First-principles data

Formula	Space group	Case	Method	Result
Rh3Cu6InSn2	C2/m	+4.5% shear strain between [010] and [100]	r2SCAN	mean distance to the nearest neighbour 2.674 Å; shortest distance from Rh to its first shell of neighbours 2.672 Å; longest distance from Rh to its first shell of neighbours 2.796 Å
P	P2/m	+0.5% uniaxial strain along [010]	LDA	density of states within about 0.2 eV of the Fermi level 0.042 states/eV per atom
Zr3SSe5	P3m1	at 1 GPa	evGW@r2SCAN	calculated smallest direct gap 1.842 eV
In$_4$As$_2$NP	No. 8	pressurized to 1 GPa	r2SCAN	volume 23.8 Å³ per atom
Ti2Ni2Si	Immm	-	r2SCAN	density of states within about 0.2 eV of the Fermi level 0.836 states/eV per atom; Drude plasma energy (mean over directions) 3.841 eV; resistivity times mean free path, ρλ (mean over directions) 11.20 10⁻¹⁶ Ω m²
Hf$_2$ZrGa$_3$Al$_6$	No. 69	pressurized to 4 GPa	WC	density of states within about 0.4 eV of the Fermi level 0.309 states/eV per atom
TlVOBr$_3$Cl	No. 1	-	LDA	volume 22.5 Å³ per atom
ordered Mg$_{0.4}$Cd$_{0.4}$Zn$_{0.2}$Te	No. 160	-	mBJ	hole mass (harmonic mean over directions) 0.416 m_e